With DFT (PBE), we obtain for a Vac$_\text{Si}$[0] center in silicon carbide (space group P6$_3$/mmc, No. 194) (48-atom host supercell) (remark: doubtful) a DOS within ~0.4 eV of E$_F$ of 0.214 states/eV per atom.

With DFT (PBEsol), we obtain for a Ti$_\text{Sb}$[0] center in cubic Ti$_3$Sb (32-atom host supercell) a DOS within ~0.4 eV of E$_F$ of 1.458 states/eV per atom.